First-principles data

a 2-atom Zn cluster on Ta(110), unreacted with the surface; r2SCAN+rVV10 (remark: this method missed its lab check); energy of the heaped or upright form relative to the flat-lying form: 1.38 eV
α-Al2O3, Pt_Al center, charge -1, spin 1, about C3 symmetry, nucleus: Pt with 6 O at 2.09 to 2.22 Å, part of the defect and with the most spin; DD-PBE0 on HSE06 geometries; spin density integrated over the atom's Voronoi cell: 1.394 electrons
amorphous SiO2 with 4.1 OH per nm², band of the bend of OH bonded to Si (the highest in wavenumber of 3 such; one mode per cell) at the reacting site before the step O-H* + SiMe3(NEt2) → O-SiMe2(NEt2)* + CH4, 1.5 nm² cell; PBEsol (remark: not checked against measurements; one small patch, and a learned potential made the glass); surface-normal component of the infrared intensity per cell: 21 km/mol
CoCp2 adsorbed on Co/Si-terminated CoSi(100) precovered with 2.6 N(CH3)2 per nm², surface cell area 1.56 nm²; optB88-vdW//rev-vdW-DF2 (remark: the same calculation in rev-vdW-DF2 missed its lab check on clean surfaces); surface binding energy of the adsorbate, Eb (negative if bound): -1.09 eV; ΔΔE_ads vs. clean surface (positive = weaker binding): 0.31 eV